When HfGa2-type TiAl2 (001) (17.9 Å film) is calculated with revPBE (remark: doubtful: it includes the strain energy of another functional's geometry), the surface energy is 1.45 J/m2.

When B19 WIr (001) (Pmma) (9.7 Å film) is calculated with PET-MAD-S 1.6 (machine-learned potential), the surface energy is 2.78 J/m2.

We ran DFT-r2SCAN on Pt1 Ru2 (010) (Immm) (3.8 Å film) and found that its surface energy is 2.95 J/m2.

We ran SevenNet-0 (machine-learned potential) on B33 ZrNi (110) (Cmcm) (9.3 Å film) and found that its surface energy is 1.99 J/m2.

When Cd1 Hg1 S3 Zn1 (010) (Cm) (4.1 Å film) is calculated with PBE+D3 (remark: doubtful: it includes the strain energy of another functional's geometry), the surface energy is 0.52 J/m2.

We ran PET-OMat-S (machine-learned potential) on the (001) surface of TiPtSi (Pnma) (14.8 Å film) and found that its surface energy is 2.08 J/m2.

When O1 S1 Ti2 (010) (Imm2) (6.1 Å film) is calculated with SevenNet-0 (machine-learned potential), the surface energy is 1.01 J/m2.

We ran PET-MAD-S 1.6 (machine-learned potential) on the (110) surface of TaVRu2 (P4/mmm) (6.2 Å film) and found that its surface energy is 2.91 J/m2.

When Fe3 Ni1 Pd1 Pt1 (010) (Amm2) (5.5 Å film) is calculated with MACE-MPA-0 (machine-learned potential), the surface energy is 1.94 J/m2.

When Mg1 O4 Zn3 (010) (Amm2) (4.0 Å film) is calculated with PBE+D3 (remark: doubtful: it includes the strain energy of another functional's geometry), the surface energy is 2.87 J/m2.

We ran DFT-PBEsol on La1 O8 Si2 Ta1 (100) (I-4m2) (6.9 Å film) and found that its surface energy is 0.53 J/m2.

We ran MACE-MPA-0 (machine-learned potential) on lanthanum nickel borocarbide (100) (I4/mmm) (7.5 Å film) and found that its surface energy is 1.51 J/m2.

When protactinium tetrabromide (101) (I41/amd) (5.9 Å film) is calculated with SevenNet-l3i5 (machine-learned potential), the surface energy is -0.03 J/m2.

We ran SevenNet-0+D3(BJ) (machine-learned potential) on the (11-20) surface of alpha-LiAlO2 (R-3m) (7.0 Å film) and found that its surface energy is 2.42 J/m2.

We ran PET-OMAD-S (machine-learned potential) on aluminum nitride (11-20) (4.7 Å film) and found that its surface energy is 2.43 J/m2.

We ran LAK on F3 Li1 Na2 (10-10) (P-3m1) (11.0 Å film) (remark: doubtful: it includes the strain energy of another functional's geometry) and found that its surface energy is 0.89 J/m2.